DFT results

Crystal  Space group  Functional  Result
Zn6MgLa2  No. 164  DFT-r2SCAN  ε_2^inter(3 eV) 8.9; ε_2^inter(5 eV) 5.1
Ga3PdMg3  No. 12  DFT-r2SCAN  electric field gradient V_zz at Pd -5.61 ×10²¹ V/m²; palladium electric field gradient (EFG) asymmetry parameter 0.72; Pd quadrupolar coupling magnitude 89.6 MHz; highest zero-field quadrupole resonance frequency of the Pd nuclei 24.8 MHz
Al3Au2Ba  No. 12  DFT-r2SCAN  E_form -0.6 eV atom⁻¹
Ag3Hf3S8  R-3m  DFT-r2SCAN  L* 59; redness (a*) 1; yellowness (b*) -8; CIELAB chroma C* 8